Simulation summary

We ran r2SCAN-D4/SMD//B3LYP-D4 on OH⁻-mediated Si–N bond scission in the SiCN model cluster Si(NH2)3-N(CH3)SiH3 in water (3 further explicit waters, etchant at 1 mol/L, associative path) (remark: this method missed its lab check) and found that its G(reactant complex) − G(separated reactants) at 25 °C is 24.0 kJ/mol, its free energy of the Si–O bond-forming transition state TS1 relative to the isolated reactants at 25 °C is 61.3 kJ/mol, its free-energy difference at 25 °C (first intermediate, an adduct, minus separated reactants) is 37.2 kJ/mol, its G_rel of the 2nd TS (H transfer, 25 °C, reference: reactants at infinite separation) is 35.5 kJ/mol, its free energy of intermediate 2 (an adduct) with respect to the isolated reactants at 25 °C is 4.2 kJ/mol and its Gibbs free energy of the third intermediate (adduct) relative to the separated reactants at 25 °C is 48.7 kJ/mol.
We ran DLPNO-CCSD(T)/CBS//B3LYP-D4 plus ωB97M-V/SMD solvation on Si-O bond cleavage in Si(OH)3-OH by HF in aqueous solution (3 further explicit waters, etchant at 1 mol/L, associative path) (remark: this method missed its lab check) and found that its G(reactant complex) − G(separated reactants) at 25 °C is 21.3 kJ/mol, its free energy of the Si–F bond-forming transition state TS1 relative to the isolated reactants at 25 °C is 72.3 kJ/mol, its free-energy difference at 25 °C (first intermediate, an adduct, minus separated reactants) is 39.9 kJ/mol, its free energy of intermediate 2 (an adduct) with respect to the isolated reactants at 25 °C is 18.9 kJ/mol, its ΔG(separated reactants → Si-O cleavage TS3) at 25 °C is 23.0 kJ/mol and its ΔGPC relative to isolated reactants (T = 25 °C) is -8.1 kJ/mol.
We ran PBE0-D3(BJ)/SMD//B3LYP-D4 on Si–O bond cleavage in Si(OSiH3)(OH)F-OSiH3 (a cluster model of SiO2) by HF together with H3O⁺ in aqueous solution (3 further explicit waters, etchant at 1 mol/L, its parts already together, associative path) (remark: this method missed its lab check) and found that its G(reactant complex) − G(separated reactants) at 25 °C is 26.7 kJ/mol, its free energy of TS1 (Si–F formation with H transfer) relative to the isolated reactants at 25 °C is 59.9 kJ/mol, its free-energy difference at 25 °C (first intermediate, an adduct, minus separated reactants) is 44.4 kJ/mol, its G_rel of the 2nd TS (H transfer, 25 °C, reference: reactants at infinite separation) is 44.6 kJ/mol, its free energy of intermediate 2 (an adduct) with respect to the isolated reactants at 25 °C is 36.0 kJ/mol and its ΔG(separated reactants → Si-O cleavage TS3) at 25 °C is 47.9 kJ/mol.
When the attack of H3PO4 in water that splits the In–N bond of [In(OH)3–NH2]⁻ (an anionic cluster modeling InN in an alkaline environment) (3 further explicit waters, etchant at 1 mol/L, a path on which the metal first binds the new group) is calculated with ωB97M-V/C-PCM//B3LYP-D4 (remark: this method missed its lab check; includes the metal's uptake of water; the metal may hold too few waters), the G(reactant complex) − G(separated reactants) at 25 °C is -118.2 kJ/mol, the free energy of the In–O bond-forming transition state TS1 relative to the isolated reactants at 25 °C is -111.9 kJ/mol, the Gibbs free energy change from the separated reactants to the bond-intact intermediate bearing a new non-water ligand on the metal center at 25 °C is -142.4 kJ/mol, the Gibbs energy of the In–N cleavage transition state (TS2) at 25 °C measured from the reactants at infinite separation is -93.1 kJ/mol and the ΔGPC relative to isolated reactants (T = 25 °C) is -109.6 kJ/mol.